DFT results

crystal & case & theory & remark & migration barrier (within the (0 0 1) plane) [eV] \\
\hline
AlN & S migration by the interstitial mechanism, wurtzite, charge -2 & HSE & r2SCAN's barrier changed by +0.35 eV from the smaller supercell to the larger, so it may not be converged in the cell's size; r2SCAN's value in the smaller cell, where this and the later corrections are taken, differs from the larger cell's by 0.38 eV; this method missed its lab check & 1.03 \\